Task: estimate the PBEsol result for orthorhombic VNiSi3 [Cmmm].
Answer: V/N 13.7 Å³ per atom

Task: estimate the r²SCAN result for monoclinic SiGe5O12 [Cm] (pressurized to 3 GPa).
Answer: first-shell O bond distance (max.) 1.764 Å and ΔV/V -7.280 %

Q: What does PBEsol give for Ba2SrLu4O9 [R32] (at 10 GPa)?
A: The computed lowest direct band-gap energy E_dir is 3.057 eV.

Q: What does optB88-vdW give for Ga3Al3Sb2PAs3 [Cm]?
A: The hole conductivity effective mass (directional harmonic mean) is 0.163 m0.

Q: What does HSE06 give for trigonal Gd2Pd6In [P-3m1]?
A: The spin polarisation in the vicinity of the Fermi level is 4.58 %, the Voigt–Reuss–Hill shear modulus is 25.31 GPa, the E_Hill is 70.48 GPa, the second-order elastic constant C11 is 176.2 GPa, the second-order elastic constant C12 is 76.75 GPa and the second-order elastic constant C13 is 88.71 GPa.

Task: estimate the optB88-vdW result for cubic Cr2Ru [Fd-3m] (pressurized to 4.5 GPa).
Answer: density of states within about 0.2 eV of the Fermi energy 0.747 states/eV per atom

Q: What does PET-OMat-S (machine-learned potential) give for orthorhombic MoCo6Ti5 [Cmmm]?
A: The wavenumber of the lowest-lying optical phonon at the Brillouin zone centre (negative if imaginary) is 111.6 cm-1.

Q: What does vdW-DF3-opt2 give for tetragonal HfZrPt2Pd4 [P4/mmm] (ε_biax = -1.6% in the (110) plane) (remark: doubtful: the average over energy may be far from the value at the Fermi level itself, and can even change the other way)?
A: The density of states within about 0.2 eV of the Fermi energy is 0.280 states/eV per atom.